{"formula": "Cu", "sg": "Fm-3m", "case": "cleavage through a sheet of Ru on Cu sites in the (111) plane, 9.04 Ru per nm² or 1 per 2 primitive cells of the plane, neutral cell, cut between atomic planes 2.06 Å apart", "xc": "RPBE on rescaled r2SCAN geometries", "remark": "the same calculation in r2SCAN missed its lab check", "E_seg per Ru atom (bulk → relaxed cleavage surface, negative values weaken cohesion) [eV]": 0.29, "relative change in relaxed work of separation with respect to the pure crystal [%]": 18.0}
{"formula": "quartz-type germanium oxide", "case": "N-on-O substitution paired with a Hf-on-Ge substitution, charge +1, spin 1, about C1 symmetry, nucleus: Hf with 4 O at 1.90 to 2.27 Å and 1 N at 2.35 Å, part of the defect, 2.35 Å from the atom with the most spin", "xc": "DD-PBE0 on HSE06 geometries", "spin density integrated over the atom's Voronoi cell [electrons]": -0.017}
{"formula": "sapphire (aluminium oxide)", "case": "N-on-O substitution paired with a Mg-on-Al substitution, charge +3, spin 1/2, about C1 symmetry, nucleus: Al with 6 O at 1.79 to 2.15 Å, 2.56 Å from the atom with the most spin", "xc": "DD-PBE0 on HSE06 geometries", "remark": "the isotropic part lacks core polarization", "isotropic component of the aluminum-27 hyperfine interaction [MHz]": 3.31, "²⁷Al dipolar hyperfine coupling b (A∥ = a_iso + 2b) [MHz]": 1.40}
{"formula": "SiH(NMe2)3 adsorbed on Si0.5Ge0.5(100), with OH on each dimer's Si and H on its Ge, on alternate sides of the row", "case": "associative (non-dissociative) adsorption at 0.82 nm⁻²", "xc": "r2SCAN+rVV10", "remark": "one random arrangement of the alloy", "surface deformation energy [eV]": 0.21, "E_def(adsorbate) [eV]": 0.10, "adsorbate-slab interaction energy, excluding deformation energies [eV]": -1.15, "ΔEc,nl on adsorption (nonlocal dispersion term) [eV]": -0.52}
{"formula": "surface reaction Al(CH3)3Cl_ads → Al(CH3)3_ads + Cl_ads on single-crystal W(110)", "xc": "harmonic transition-state theory on optB88-vdW//rev-vdW-DF2", "remark": "the same calculation in rev-vdW-DF2 missed its lab check on barriers; only an estimate, as no saddle converged; further bonds break past the saddle", "base-10 logarithm of the per-site reverse rate constant in s⁻¹ at 300 °C and unit coverages": 11.5}
{"formula": "boron monoarsenide (BAs)", "sg": "#216", "case": "under uniaxial strain perpendicular to (111), in-plane lattice parameters fixed", "xc": "r2SCAN", "σ_true (tension, ε = 16.5%) [GPa]": 27.3, "σ_true (tension, ε = 18%) [GPa]": 25.4}
{"formula": "β-Si3N4(0001) with 6.0 NH2 and 6.0 NH per nm²", "case": "band of the C-H stretch of CH2 bonded to C and N (mixed with the symmetric C-H stretch of CH3 bonded to N; the lower in wavenumber of 2 such; 2 modes per cell) at the reacting site before the step N-Hf(NH2)(NEtMe)2* + NH3 → N-Hf(NH2)2(NEtMe)* + HNEtMe (earlier: Hf(NEtMe)4 binds at N-H and loses NEtMe as HNEtMe, then NH3 replaces the grafted group's NEtMe with NH2, releasing HNEtMe), 1.5 nm² cell", "xc": "r2SCAN+rVV10", "remark": "not checked against measurements", "infrared intensity per cell for polarization perpendicular to the surface [km/mol]": 43}
{"formula": "gaseous Ga(O)Me", "case": "name: methyloxogallium", "xc": "binary-encounter-Bethe (BEB) theory on Hartree-Fock orbitals with an ωB97M-V threshold", "remark": "this method missed its lab check", "maximum total electron ionization cross section σ_max [Å²]": 7.76}